DFT results

Within DFT (r2SCAN), CsCl-type baria (remark: doubtful) is found to have an atomic volume of 18.3 Å3/atom.